Calculations on an O atom (neighbours Zn at 1.82 Å (which has 3 O), Zn at 1.93 Å (4 O), Zn at 1.95 Å (5 O); 3.61 Å from the defect) at an O vacancy (charge +2; the missing O was bonded to 2 Ga and 2 Zn; nearest metals Zn at 2.1 Å, Ga at 2.5 Å, Ga at 2.6 Å, Ga at 2.6 Å and Zn at 2.7 Å) in amorphous GaZnO_x (Ga/Zn = 1/2) (smeared by 1 eV, energy axis anchored to the peak position measured for ZnO) with r2SCAN with a full core hole (remark: such values missed their lab check; a learned potential made the glass) yield an onset of the O K-edge absorption (where the cross-section reaches 0.25 Mb) of 531.44 eV, a centroid of the O K-edge absorption (over 528 to 548 eV) of 538.68 eV, a peak energy of the O K-edge absorption (1st of 3 peaks) of 533.3 eV, a peak energy of the O K-edge absorption (2nd of 3 peaks) of 536.6 eV and a peak energy of the O K-edge absorption (3rd of 3 peaks) of 546.9 eV.
Calculations on the mean spectrum of 48 random O atoms in amorphous oxide with a metal composition of In:Ga:Zn = 1:1:4 (pristine structure, 1 eV smearing, energy scale set by matching the ZnO peak to experiment) with LAK with a full core hole on r2SCAN geometries (remark: such values missed their lab check; a learned potential made the glass) yield an onset of the O K-edge absorption (where the cross-section reaches 0.25 Mb) of 531.97 eV, a centroid of the O K-edge absorption (over 528 to 548 eV) of 538.53 eV and a peak energy of the O K-edge absorption (the only peak) of 534.7 eV.
With LAK with a full core hole on r2SCAN geometries, we obtain for an O atom (of a hydroxyl; neighbours Zn at 1.99 Å (which has 4 O), Zn at 2.07 Å (4 O), In at 2.17 Å (5 O); H at 1.022 Å; 1.02 Å from the defect) at interstitial H (charge +1; as a hydroxyl; nearest metals Zn at 2.4 Å, Zn at 2.5 Å, Zn at 2.5 Å, Zn at 2.6 Å and In at 2.7 Å) in amorphous InZnO_x (In/Zn = 1/5) (smeared by 1 eV, energy axis anchored to the peak position measured for ZnO) (remark: such values missed their lab check; a learned potential made the glass) an onset of the O K-edge absorption (where the cross-section reaches 0.25 Mb) of 533.15 eV, a centroid of the O K-edge absorption (over 528 to 548 eV) of 539.80 eV, a peak energy of the O K-edge absorption (1st of 3 peaks) of 535.1 eV, a peak energy of the O K-edge absorption (2nd of 3 peaks) of 539.6 eV and a peak energy of the O K-edge absorption (3rd of 3 peaks) of 545.2 eV.
With r2SCAN with half a core hole, we obtain for an O atom (neighbours Zn at 1.93 Å (which has 4 O), Zn at 2.07 Å (3 O), In at 2.16 Å (6 O), In at 2.41 Å (6 O); 3.54 Å from the defect) at an O vacancy (charge 0; the missing O was bonded to 1 In and 2 Zn; nearest metals Zn at 1.7 Å, In at 1.8 Å, Zn at 2.4 Å, In at 3.5 Å and In at 3.5 Å) in amorphous InZnO_x (In/Zn = 2/1) (smeared by 1 eV, energy axis anchored to the peak position measured for ZnO) (remark: such values missed their lab check; a learned potential made the glass; includes a lasting rearrangement of the glass) an onset of the O K-edge absorption (where the cross-section reaches 0.25 Mb) of 531.30 eV, a centroid of the O K-edge absorption (over 528 to 548 eV) of 538.44 eV, a peak energy of the O K-edge absorption (1st of 2 peaks) of 533.5 eV and a peak energy of the O K-edge absorption (2nd of 2 peaks) of 543.8 eV.